Computed values

According to LAK on r²SCAN geometries, a Ga atom (bonded to 4 O; 2.34 Å from the defect) at interstitial H (charge +1; as a hydroxyl; nearest metals Ga at 2.3 Å, In at 2.5 Å, Ga at 2.5 Å, Zn at 2.6 Å and Ga at 2.7 Å) in amorphous InGaZnO4 generated with a cooling rate of 270 K/ps (remark: such values missed their lab check; a learned potential made the glass) has a nuclear quadrupole coupling constant C_Q of ⁷¹Ga of 15.9 MHz.

At the r²SCAN+rVV10//rev-vdW-DF2 level, H2_ads on tungsten (110) (remark: the same calculation in rev-vdW-DF2 missed its lab check) shows a chemisorption or physisorption energy (negative if bound) of -0.58 eV.

According to DFT-r2SCAN, an O atom (of a hydroxyl; neighbours Ga at 2.07 Å (which has 5 O), In at 2.27 Å (5 O), In at 2.35 Å (6 O); H at 0.969 Å; 0.97 Å from the defect) at interstitial H (charge -1; as a hydroxyl; nearest metals Ga at 2.4 Å, In at 2.6 Å, In at 2.7 Å, In at 3.2 Å and In at 3.2 Å) in amorphous indium gallium zinc oxide with an atomic ratio of In:Ga:Zn = 2:2:1 (remark: such values missed their lab check; a learned potential made the glass; metals trap two of the electrons, and in HSE06 such forms are almost never as stable as charge +1; includes a lasting rearrangement of the glass) has a ¹⁷O quadrupolar coupling constant C_Q of -6.38 MHz and a quadrupolar asymmetry of 0.52.

According to RPBE ΔSCF on r²SCAN+rVV10 geometries, a Cl atom (in Cl3Hf; bonded to Hf, and to Co of the surface) of the adsorbed product of the step HfCl4 → HfCl3* + Cl* on bare Co(0001) surface (coverage 1.19 × 10¹⁴ cm⁻²) (remark: not checked against measurements; the product may have lower forms) has a Cl 2p3/2 BE shift (after adding the work function of the surface without adsorbates, reference: Cl attached to Hf in HfCl4 vapor) of -2.36 eV.

According to r²SCAN+rVV10, wurtzite-type AlN substituted with calcium on 6.25% of the cation sites and compensating nitrogen vacancies on 2.08% of the nitrogen sites (zero pressure, one Al45Ca3N47 SQS) (remark: this method missed its lab check) has a high-frequency dielectric constant perpendicular to the c axis of 4.39 and an ε_∞,∥ of 4.60.

According to DFT-r2SCAN, a-InGaZnO (In:Ga:Zn = 2:3:1) with one O atom replaced by Cl (for E_F at the conduction band minimum and ½Cl2 and ½O2 reservoirs, at the oxygen site formerly bound to gallium at 1.84 and 1.85 Å and indium at 2.16 Å) (remark: a learned potential made the glass; not checked against measurements; one site in one model; the ion has left its site, so it's more like an interstitial near a neutral vacancy) has a formation energy at charge -1 of 3.01 eV.

According to r²SCAN+rVV10, the etch step (*O)2SiF2 + HF(g) + HF(g) → (*O)SiF3 + *OH + HF(g) (HF breaking the Si-O back bond, with a second HF as the proton's relay; once the site has reacted with 1 HF) on α-cristobalite SiO2(101) with 4.9 single Si-OH groups per nm² (surface unit cell of 1.63 nm²) has a d(Si–F) of the new bond in the product of 1.56 Å and a d(O–H) of the new bond in the product of 0.96 Å.

At the optB86b-vdW on r²SCAN geometries level, Mo migration by the vacancy mechanism in NbC (space group Fm-3m) (on Nb's site, paired with a vacancy of Nb, rich limits set by the pure elements or spontaneous vacancies, ignoring other compounds) (remark: the same calculation in r2SCAN missed its lab check; diffusion in real samples may be far faster) shows an activation energy for diffusion including vacancy formation in the niobium-rich limit of 8.11 eV and an activation energy for diffusion including vacancy formation in the carbon-rich limit of 7.98 eV.

According to r²SCAN+rVV10, the band of the Zn-C stretch of CH2 bonded to C and Zn (one mode per cell) at the reacting site after the step O-H* + ZnEt2 → O-ZnEt* + C2H6 on hydroxylated monoclinic HfO2(-111), with 2.3 terminal OH and 2.3 bridging OH per nm² (1.3 nm² cell) (remark: the product may have lower forms) has an average interatomic distance in the bonds that stretch of 1.942 Å, a Cartesian harmonic force constant k coupling the two atoms along their bond of 11.3 eV/Å² and a relative contribution of the named vibration to the band of 52 %.

According to r²SCAN+rVV10, methoxo(methyl)bis(methylcyclopentadienyl)hafnium adsorbed on a full inhibitor layer of acetylacetone (enol) (bound by Hacac → C5H7O2* + ½ H2; 2.7 per nm²), less one molecule per cell, on pristine Cu(111) (1.48 nm² surface unit cell) (remark: not checked against measurements) has an adsorption energy for molecular (undissociated) adsorption, negative if favorable of -1.20 eV.

According to r²SCAN+rVV10, acetylacetone (enol) adsorbed on TiN(111), with a full layer of O in the places of the next N (molecular adsorbate, areal density 1.08 nm⁻²) (remark: an idealized termination; at best metastable, as a reacted form is lower in r2SCAN+rVV10; a bond of the surface opens) has a slab deformation energy of 1.64 eV, an adsorbate distortion energy of 1.16 eV, a ΔE_int of the deformed adsorbate and slab of -3.83 eV and a non-local van der Waals contribution to the adsorption energy of -0.37 eV.

According to DD-r²SCAN, an Ag atom occupying a Ga lattice site in monoclinic Ga2O3 (Ga site with O coordination number 6 and average bond distance 2.00 Å, supercell moment 2 μB for charge 0, 1 μB for charge -1) (remark: such barriers missed their lab check, and real ones can be far lower) has a Marcus electron-capture barrier, q = 0 of 0.60 eV.

At the DFT-r2SCAN level, an unsupported (110) film with a thickness of 1.09 nm, made of Ir (space group Fm-3m) (8 atomic layers thick, top surface covered by an ordered nitrogen overlayer at 9.5 atoms nm⁻²) (remark: the adsorbed layer is unstable against desorbing as molecules) shows a DOS at E_F per conductor atom of 1.11 states/(eV atom).

At the r²SCAN with semicore states level, an O atom (bonded to 1 In and 2 Ga at 1.82 to 2.20 Å) in amorphous In-Ga-O with In:Ga = 1:5 (quenched sample no. 1, free of defects) (remark: such values missed their lab check; a learned potential made the glass) shows a ¹⁷O quadrupolar coupling constant C_Q of 3.98 MHz.

At the DFT-r2SCAN level, an Ag atom occupying a Ge lattice site in zinc blende Ge0.5Si0.5 (space group F-43m) shows a net atomic charge of Ag from Bader analysis, defect charge state 0 of -0.52 e, a net atomic charge of Ag from Bader analysis, defect charge state -1 of -0.62 e and a net atomic charge of Ag from Bader analysis, defect charge state -2 of -0.65 e.

According to LDA on r²SCAN+rVV10 geometries, a free-standing (101) film of 8 cation layers cut from tetragonal (P42/nmc) ZrO2 (indexed on a 3.6 × 3.6 × 5.2 Å cell, in-plane lattice relaxed, with areas as cut, bare) (remark: not checked against measurements) has a surface formation energy (mean of both faces) of 1.2 J/m2, a total energy relative to the bulk m-phase (P21/c) of 268.5 meV per cation, an energy of the parent bulk crystal relative to the bulk monoclinic (P21/c) phase of 54.7 meV per cation and a size of the vacuum-level shift from one face to the other of 0.01 eV.

At the DFT-HSE06 level, a Ge dangling bond (backed by two Si and one Ge) with added H near the interface of SiO2 on relaxed Si0.5Ge0.5(001) (located in Si0.5Ge0.5, interface 2 at a distance of 0.5 Å) (remark: one site in one model) shows an integrated spin density in charge state 0 of 0.00 μ_B.

According to HSE06 on r²SCAN+rVV10 geometries, the antipolar Pbca polymorph of Hf0.5Zr0.5O2 co-substituted with gadolinium (12.5% of metal sites) and silicon (6.25% of metal sites) and compensated by oxygen vacancies (3.12% of oxygen sites) (zero pressure, one Hf13Zr13Gd4Si2O62 SQS) (remark: not checked against measurements; a more distorted form of the stress-free polar phase is lower) has an energy referenced to the polar Pca21 structure of 18.3 meV per formula unit.

At the ωB97M-V//ωB97X-D3(BJ) level, the gas-phase dissociation AlH3(NCMe)⁻ → AlH3⁻ + MeCN (NCMe: acetonitrile) (remark: not checked against measurements) shows an energy change on dissociation at 0 K of 1.09 eV.

According to scalar-relativistic r²SCAN, a single gas-phase pair of neutral Be and Lu atoms (best candidate found for the electronic ground state) has an energy gap between the two lowest electronic configurations found at 2.2 Å of 0.27 eV and an energy gap between the two lowest electronic configurations found at 2.4 Å of 0.09 eV.

At the ωB97M-V//PBE0-D3(BJ) level, the gas-phase reaction [Ge(OiPr)2]2 → 2 Ge(OiPr)2 (remark: not checked against measurements) shows a 298 K dissociation enthalpy of 109.9 kJ/mol, a ΔG_rxn at 298 K and 1 bar of 42 kJ/mol, a ΔG_rxn at 500 K and 1 bar of -5 kJ/mol and a ΔG_rxn at 700 K and 1 bar of -50 kJ/mol.

According to r²SCAN+rVV10, the reaction O-H* + O-Ti(OiPr)3* → (O)2Ti(OiPr)2* + iPrOH (later ligand exchange; following O-H* + Ti(OiPr)4 → O-Ti(OiPr)3* + iPrOH; the grafted Ti is bonded to one O and one OH of the surface) on anatase TiO2(001) with a terminal hydroxyl coverage of 4.7 OH/nm² (surface cell area 1.28 nm²) has a R(H-O) in the transition-state geometry, new bond of 1.22 Å, a TS bond length of the O–H bond that is cleaved of 1.18 Å, a TS bond length of the Ti–O bond that is cleaved of 1.97 Å and a lower bound on the imaginary vibrational wavenumber of the transition state of 432 1/cm.

At the optB88-vdW//rev-vdW-DF2 level, the reaction RuCp2* → Ru(Cp)* + (Cp)* on Ru(0001) precovered with 1.9 (Cp) per nm² (1.59 nm² surface supercell) (remark: the same calculation in rev-vdW-DF2 missed its lab check on clean surfaces' barriers; DFT didn't follow the whole path) shows an activation barrier relative to the adsorbed reactant of 1.54 eV and a TS energy vs. gas-phase reactant of 0.73 eV.

At the RPBE at r²SCAN's lattice level, P on Si's site next to a vacancy of Si in beta-Si3N4 (space group P63/m) (charge -3, Cs symmetry, local vibrational mode: the 2nd highest of 3 found about its light atoms, mostly of atoms other than the defect's P, in a phonon gap) (remark: its lab check passed, but had no case like this; further local modes may be missing) shows a harmonic frequency of 787 1/cm.